DFT results

At the DFT-r2SCAN level, Ru2Rh2Al3Sn2 [Cmmm] shows a mean atomic volume of 15.5 Å3/atom.
According to DFT-r2SCAN, CuGdO3 [#167] has a mean atomic volume of 10.8 Å3/atom.